| crystal | system | functional | remark | result |
|---|---|---|---|---|
| SiMe3(OH) adsorbed on bare cubic TaN(100), distorted | molecularly adsorbed at 0.65 per nm² | r2SCAN+rVV10 | the thin slab distorts; the surface is metastable, as it has a lower form; at best metastable, as a reacted form is lower in r2SCAN+rVV10 | minimum O-Ta distance between adsorbate O and surface Ta 2.21 Å; largest change in silicon-oxygen bond length on adsorption 0.036 Å; largest change in oxygen-hydrogen bond length on adsorption 0.021 Å |
| acetic acid adsorbed on clean Ta(110) | molecularly adsorbed at 0.81 per nm² | r2SCAN+rVV10 | at best metastable, as a reacted form is lower in r2SCAN+rVV10 | minimum O-Ta distance between adsorbate O and surface Ta 2.13 Å; minimum C-Ta distance between adsorbate C and surface Ta 2.24 Å; largest change in carbon-oxygen bond length on adsorption 0.222 Å; largest change in carbon-hydrogen bond length on adsorption 0.008 Å; largest change in oxygen-hydrogen bond length on adsorption 0.003 Å |